DFT results

The reaction C3H9OSi* + H2O → C3H10OSi + OH* at a full inhibitor layer of methoxytrimethylsilane (bound by SiMe3(OMe) + H* → SiC3H9* + CH4O; 2.5 per nm²) on amorphous HfO2 with 6.7 OH per 100 Å² of surface (in-plane cell area 1.19 nm²) was studied in r2SCAN+rVV10 (remark: this method missed its lab check on layers' densities and losses; one patch of a glass that a learned potential made), where its activation energy E_a referenced to the adsorbed state equals 1.08 eV, its ΔE‡ relative to the separated reactants equals 0.07 eV, its energy change of reaction from isolated reactants to adsorbed products equals -0.19 eV, its ΔE_rxn (separated reactants → separated products) equals 0.47 eV and its desorption energy of the gaseous by-product equals 0.65 eV. Within ωB97M-V//r2SCAN+rVV10, the reaction H* + H* → H2(g) (recombinative desorption) at the two atoms of one dimer (Ge-H and Ge-H) on 2×1-reconstructed Si(001), otherwise Cl-terminated (in-plane supercell area 2.36 nm²) (remark: r2SCAN+rVV10 missed its lab check on barriers) is found to have a barrier height of 2.59 eV and a ΔE‡_rev (adsorbed products) of 1.06 eV.